* gas-phase electron–SbOF₃ collision process yielding the SbOF₂⁺ fragment ion, a neutral F atom and 2 free electrons: PBE0-D3(BJ)//ωB97X-D3(BJ) (remark: not checked against measurements; a ground state's spin is unsure) thermochemical threshold at 0 K 14.58 eV
* gas-phase electron-impact dissociative ionization CF₃CH₂CF₃ + e⁻ → CF₃CH₂⁺ (rearranged) + CF₃ + 2e⁻, parent molecule: 1,1,1,3,3,3-hexafluoropropane: PBE0-D3(BJ)//ωB97X-D3(BJ) thermochemical threshold at 0 K 12.94 eV